Computed values

## ZrY2O3 [P-3m1]
AM05 results
electronic density of states near the Fermi level (within about 0.2 eV): 0.402 states/eV per atom

## CdMg4S3Se2 [R3m]
PET-MAD-S 1.6 (machine-learned potential) results
ΔHf: -1.42 eV per atom

## Bi2SnBa2 [Immm]
GGA-PBEsol results
ΔHf: -0.75 eV per atom

## UBa2Na2O2S4 [P-1], under biaxial strain of +1.5% in the (001) plane
r2SCAN meta-GGA results
cell parameter a: 6.484 Å
b lattice parameter: 6.842 Å
lattice parameter c: 6.730 Å
mass density: 4.559 g/cm3
nearest-neighbor distance averaged over all atoms: 2.440 Å
shortest center-to-vertex distance in the Na coordination polyhedron: 2.440 Å